DFT results

Calculations on the (11-20) surface of Ga4BP5 (space group R3m) (7.4 Å film) with GGA-PBEsol yield a calculated bandgap energy of 0.99 eV.

Calculations on Bi2F8Fe (space group C2/m) with PBEsol+DMFT yield a largest long-lived d-shell local moment in the paramagnetic state of 3.919 μ_B and a largest instantaneous d-shell magnetic moment of 3.929 μ_B.

With GGA-PBEsol, we obtain for Ge substituting for As in K2NaInAs2 (space group C2/c) (1 in 8) a substitution energy E_sub of 1.51 eV.

With HSE06+D3(BJ), we obtain for Mo2SSe2Te (space group P-6m2) a formation energy per atom of -0.69 eV atom⁻¹.

With HSE06 hybrid DFT, we obtain for neutral V_In in Au2InZn2 (space group P4/mbm) (supercell size: 30 atoms, reference: pure elements) (remark: doubtful: it includes the strain energy of another functional's geometry) a defect formation energy of 0.04 eV.

With HISS, we obtain for NSc3Zn(110) surface (space group Cmcm) (6.3 Å thick) a calculated bandgap energy of 0.00 eV.

With WC, we obtain for Ba3Ge2In2(100) surface (space group Immm) (8.9 Å thick) a density of states within about 0.2 eV of the Fermi energy of 0.854 states/eV per atom.

With r2SCAN meta-GGA, we obtain for N_B in B2GdRu3 (space group P6/mmm) (1 in every 12 substituted) a density of states within about 0.4 eV of the Fermi energy of 0.583 states/eV per atom, a spin polarisation in the vicinity of the Fermi level of 20.14 %, a net magnetic moment of the simulation cell (spin only) of 39.13 μ_B and a largest atomic spin magnetic moment of 7.171 μ_B.

Calculations on Cu2MnS4Si (space group I-42m) with BEEF-vdW yield a formation energy per atom of -0.59 eV atom⁻¹.

With r2SCAN meta-GGA, we obtain for the (010) surface of ScAsTe (space group Pnma) (7.8 Å film) a surface energy σ of 0.86 J m-2.

Calculations on neutral Sb_I in ISbTe (space group C2/m) (36-atom supercell) with r2SCAN+D3(BJ) yield a calculated largest spacing between adjacent energy levels near the Fermi level of 0.506 eV and a calculated gap between the highest occupied and lowest unoccupied levels of 0.506 eV. Experimentally, undoped ISbTe (phase not stated) has an optical gap of 1.28 eV (in the basal plane, E perpendicular to c).

Calculations on neutral Mg_Sn (site 2 of 4) in La2MgSn9 (space group P4/mmm) (supercell size: 24 atoms, reference: pure elements) with r2SCAN meta-GGA yield a defect formation energy of 0.06 eV.

Calculations on Pt4Cu3Al3 (space group P3m1) with PET-OMat-S (machine-learned potential) yield an elastic stiffness c44 of 19.81 GPa, a VRH Poisson's ratio of 0.409, a speed of sound (longitudinal, polycrystalline) of 4.114 km/s, an aggregate shear-wave velocity V_S of 1.617 km/s and a Debye temperature (elastic) of 217.3 K.

Calculations on Zn substituting for Pt in Pt4Ag5 (space group I4/mmm) (1 in 12) with HSE06 hybrid DFT yield a density of states within about 0.4 eV of the Fermi energy of 0.343 states/eV per atom.

Calculations on neutral V_Mo (site 4 of 4) in Mo6NbTi (space group Amm2) (supercell size: 32 atoms, reference: pure elements) with GGA-PBEsol yield a defect formation energy of 3.32 eV.

With HSE06 hybrid DFT, we obtain for Ge_Ga (9-fold site) in Ga5Mn (space group I4/mcm) (1 in every 20 substituted) a density of states within about 0.4 eV of the Fermi energy of 0.351 states/eV per atom, a spin polarisation in the vicinity of the Fermi level of -37.23 % and a largest atomic spin magnetic moment of 3.409 μ_B.

Calculations on a neutral Zr vacancy (site 2 of 2) in Pb3Zr2TiO9 (space group P3m1) (30-atom cell) with GGA-PBEsol (remark: doubtful: the moment doesn't fit the electron count, so bands are partly filled on this k-mesh) yield a net magnetic moment of the simulation cell (spin only) of 3.038 μ_B and a largest atomic spin magnetic moment of 0.867 μ_B.

With r2SCAN meta-GGA, we obtain for Ni2PtSn4 (space group R-3m) a calculated bandgap energy of 0.00 eV.

Calculations on the (010) surface of Ga4AlP3Sb2 (space group Cm) (8.1 Å film) with HSE06 hybrid DFT yield a mean nearest-neighbor separation of 2.400 Å, a film thickness (nucleus to nucleus) of 7.026 Å and a shortest interatomic distance d_min of 2.317 Å.

With HSE06 hybrid DFT, we obtain for the (100) surface of W4Mn (space group I4/m) (10.3 Å film) an E_vac − E_F of 4.08 eV.

Calculations on a neutral P vacancy (site 2 of 2) in In2Ga2P3As (space group Amm2) (32-atom cell) with r2SCAN+D3(BJ)-ATM (remark: doubtful: the moment doesn't fit the electron count, so bands are partly filled on this k-mesh) yield a calculated largest spacing between adjacent energy levels near the Fermi level of 0.322 eV and a calculated gap between the highest occupied and lowest unoccupied levels of 0.000 eV.

Calculations on Sc4BiSbS2 (space group C2/c) with HSE06 hybrid DFT yield a formation energy per atom of -1.43 eV atom⁻¹.

Calculations on Mg2Sc2Zr (space group I4/mmm) with HSE06 hybrid DFT yield a density of states within about 0.2 eV of the Fermi energy of 0.602 states/eV per atom.

Calculations on a neutral S vacancy (site 3 of 6) in MgCd2S3 (space group Cm) (36-atom cell) with DD-RSH-CAM yield a calculated largest spacing between adjacent energy levels near the Fermi level of 3.748 eV and a calculated gap between the highest occupied and lowest unoccupied levels of 3.748 eV.